DFT results

tetragonal Ge2Lu2O7; r2SCAN meta-GGA; distance to the next valence band: 0.00 eV
TiVGeC (P63mc); r2SCAN meta-GGA; magnetic moment: 0.12 μB per atom